Within r2SCAN, V₅B₆ in I4₁/amd, #141 is found to have a shear elastic modulus of 252 GPa and a Young modulus of 587 GPa.